First-principles data

molybdenum diffusion along the CSL heterointerface of Rh(111) and O-terminated low-quartz SiO2(0001), 13:4 heterointerface supercell, azimuthal angle 13.9°, misfit strain of -1.5% and -1.5% accommodated in SiO2 / r2SCAN (remark: this method missed its lab check; an idealized interface; metastable, as the host can rebuild around the defect; not relaxed in its magnetic state) / Mo interstitial(cy) energy relative to the Mo ground-state configuration there: 0.90 eV